DFT-PBEsol gives the perovskite SmVO3(001) surface (5.4 Å film) a mean distance to the nearest neighbour of 1.940 Å, a distance between the film's outermost nuclei of 4.617 Å and a shortest distance between two atoms of 1.783 Å.
DFT (r2SCAN) predicts that the (010) surface of RbSb (P21/c) (17.9 Å film) has a mean distance to the nearest neighbour of 3.260 Å, a distance between the film's outermost nuclei of 16.93 Å and a shortest distance between two atoms of 2.744 Å.
hybrid DFT (HSE06) gives the (100) surface of CsCu2Cl2I (P21/m) (14.1 Å film) a mean distance to the nearest neighbour of 2.587 Å, a distance between the film's outermost nuclei of 12.88 Å and a shortest distance between two atoms of 2.316 Å.
DFT (r2SCAN) gives the (10-10) surface of SrPt2CuSi2 (strontium platinum copper silicide) (P-3m1) (10.8 Å film) a mean distance to the nearest neighbour of 2.523 Å, a distance between the film's outermost nuclei of 9.554 Å and a shortest distance between two atoms of 2.248 Å.
DFT (r2SCAN) predicts that the (010) surface of Pd5Se (palladium selenide) (C2/m) (10.8 Å film) has a mean distance to the nearest neighbour of 2.530 Å, a distance between the film's outermost nuclei of 8.844 Å and a shortest distance between two atoms of 2.450 Å.
DFT (r2SCAN) predicts that the (110) surface of Ir-Cu-Al compound Ir3CuAl4 (P4/mmm) (4.2 Å film) has a mean distance to the nearest neighbour of 2.547 Å, a distance between the film's outermost nuclei of 2.172 Å and a shortest distance between two atoms of 2.507 Å.
DFT-PBEsol predicts that a (100) film of Pt2ZnGa2 (about 14 Å thick (on the ordered crystal's own axes), with In for the outermost Ga) has a mean distance to the nearest neighbour of 2.543 Å, a height between the outermost atoms of 13.23 Å and a distance from a replaced site to the nearest atom of the rest of the film of 2.796 Å.
hybrid DFT (HSE06) gives the Rb2PdF3Cl(110) surface (Amm2) (7.1 Å film) a mean distance to the nearest neighbour of 2.209 Å, a distance between the film's outermost nuclei of 6.555 Å and a shortest distance between two atoms of 1.956 Å.
DFT-PBEsol gives the (110) surface of AgCl (silver chloride) (P4_2/mnm) (7.5 Å film) a mean distance to the nearest neighbour of 2.458 Å, a distance between the film's outermost nuclei of 4.846 Å and a shortest distance between two atoms of 2.428 Å.
DFT (r2SCAN) predicts that the (0001) surface of Ag-Sn compound Ag3Sn (P6_3/mmc) (7.1 Å film) has a mean distance to the nearest neighbour of 2.965 Å, a distance between the film's outermost nuclei of 4.990 Å and a shortest distance between two atoms of 2.954 Å.
DFT (r2SCAN) predicts that the (11-20) surface of Sc-Ru-Zn-Ga compound Sc4Ru2ZnGa (R-3m) (4.6 Å film) has a mean distance to the nearest neighbour of 2.579 Å, a distance between the film's outermost nuclei of 2.608 Å and a shortest distance between two atoms of 2.499 Å.
DFT (r2SCAN) gives the Hf4CN3(10-10) surface (P-3m1) (5.5 Å film) a mean distance to the nearest neighbour of 2.185 Å, a distance between the film's outermost nuclei of 4.170 Å and a shortest distance between two atoms of 2.155 Å.
DFT-PBEsol predicts that a (001) slab of Sc-Pd-Ga compound ScPdGa (about 8 Å thick, with In for the outermost Ga) has a mean distance to the nearest neighbour of 2.598 Å, a height between the outermost atoms of 6.945 Å and a distance from a replaced site to the nearest atom of the rest of the film of 2.723 Å.
DFT (r2SCAN) gives the (110) surface of Sr-Ca-Zn compound Sr5CaZn4 (P4/mmm) (8.2 Å film) a mean distance to the nearest neighbour of 3.333 Å, a distance between the film's outermost nuclei of 5.745 Å and a shortest distance between two atoms of 3.177 Å.
DFT-PBEsol predicts that a (001) slab of CoCr2Te4 (cobalt chromium telluride) (about 12 Å thick (on the ordered crystal's own axes), with Se for the outermost Te) has a mean distance to the nearest neighbour of 2.486 Å, a height between the outermost atoms of 10.39 Å and a distance from a replaced site to the nearest atom of the rest of the film of 2.286 Å.
DFT (r2SCAN) gives the (110) surface of RuFeIrSi (ruthenium iron iridium silicide) (F-43m) (6.2 Å film) a mean distance to the nearest neighbour of 2.492 Å, a distance between the film's outermost nuclei of 4.468 Å and a shortest distance between two atoms of 2.447 Å.
DFT-PBEsol gives a (001) slab of Fe-Co compound Fe3Co4 (about 10 Å thick ({100} on the underlying cubic axes), with Mn for the outermost Co) a mean distance to the nearest neighbour of 2.449 Å, a height between the outermost atoms of 8.740 Å and a distance from a replaced site to the nearest atom of the rest of the film of 2.520 Å.
DFT (r2SCAN) predicts that the (110) surface of Y-Ti-Co compound YTi2Co3 (P4/mmm) (10.5 Å film) has a mean distance to the nearest neighbour of 2.500 Å, a distance between the film's outermost nuclei of 9.600 Å and a shortest distance between two atoms of 2.323 Å.
DFT (r2SCAN) predicts that the (10-10) surface of RhAl6Ge2 (rhodium aluminum germanide) (P-62m) (5.8 Å film) has a mean distance to the nearest neighbour of 2.535 Å, a distance between the film's outermost nuclei of 4.353 Å and a shortest distance between two atoms of 2.498 Å.
DFT-PBEsol gives the (0001) surface of Ta-Nb-Co compound Ta2NbCo9 (R-3m) (18.5 Å film) a mean distance to the nearest neighbour of 2.465 Å, a distance between the film's outermost nuclei of 16.42 Å and a shortest distance between two atoms of 2.404 Å.
DFT (r2SCAN) gives the (100) surface of Cu2O (copper oxide) (P4_32_12) (3.7 Å film) a mean distance to the nearest neighbour of 1.848 Å and a shortest distance between two atoms of 1.809 Å.
DFT (r2SCAN) gives the (010) surface of Pt-Cu compound Pt5Cu (Cmmm) (5.8 Å film) a mean distance to the nearest neighbour of 2.687 Å, a distance between the film's outermost nuclei of 3.715 Å and a shortest distance between two atoms of 2.687 Å.
DFT (r2SCAN) predicts that the (110) surface of Ni2MoGe3 (nickel molybdenum germanide) (Pmc2_1) (9.8 Å film) has a mean distance to the nearest neighbour of 2.354 Å, a distance between the film's outermost nuclei of 10.04 Å and a shortest distance between two atoms of 2.299 Å.
DFT (r2SCAN) gives the (001) surface of Ba4InO (barium indium oxide) (I4_1/a) (13.5 Å film) a mean distance to the nearest neighbour of 2.705 Å, a distance between the film's outermost nuclei of 12.05 Å and a shortest distance between two atoms of 2.483 Å.
DFT (r2SCAN) gives the (100) surface of MgNiSi (magnesium nickel silicide) (P4/nmm) (9.6 Å film) a mean distance to the nearest neighbour of 2.389 Å, a distance between the film's outermost nuclei of 7.972 Å and a shortest distance between two atoms of 2.220 Å.
DFT (r2SCAN) gives the (110) surface of Pt4Ni5 (C2/m) (13.3 Å film) a mean distance to the nearest neighbour of 2.537 Å, a distance between the film's outermost nuclei of 12.25 Å and a shortest distance between two atoms of 2.444 Å.
DFT-PBEsol gives the Si2CGe(010) surface (C2/m) (3.5 Å film) a mean distance to the nearest neighbour of 1.895 Å, a distance between the film's outermost nuclei of 2.712 Å and a shortest distance between two atoms of 1.385 Å.
DFT (r2SCAN) predicts that the (10-10) surface of BaLa2Se3 (barium lanthanum selenide) (P-3m1) (3.8 Å film) has a mean distance to the nearest neighbour of 2.804 Å, a distance between the film's outermost nuclei of 2.049 Å and a shortest distance between two atoms of 2.687 Å.
hybrid DFT (HSE06) predicts that the Pb2SeTe(100) surface (I4_1/amd) (12.6 Å film) has a mean distance to the nearest neighbour of 2.950 Å, a distance between the film's outermost nuclei of 9.924 Å and a shortest distance between two atoms of 2.855 Å.
DFT-PBEsol predicts that the (110) surface of Mn-Fe-Ni compound Mn4FeNi5 (C2/m) (7.7 Å film) has a mean distance to the nearest neighbour of 2.381 Å, a distance between the film's outermost nuclei of 6.941 Å and a shortest distance between two atoms of 2.277 Å.
DFT (r2SCAN) predicts that the (001) surface of Ag4Cu3 (C2/m) (7.5 Å film) has a mean distance to the nearest neighbour of 2.570 Å, a distance between the film's outermost nuclei of 5.971 Å and a shortest distance between two atoms of 2.461 Å.
DFT (r2SCAN) predicts that the (100) surface of Ta-Pt compound TaPt4 (I4/m) (12.5 Å film) has a mean distance to the nearest neighbour of 2.705 Å, a distance between the film's outermost nuclei of 11.63 Å and a shortest distance between two atoms of 2.635 Å.